Computed values

crystal  space group  theory  remark  magnetic moment [μB/atom]
NaPbTiOsO6  Cm  r2SCAN  -  0.00
TiLiTe₂  R3m  r2SCAN+rVV10  the magnetic order is undecided  0.25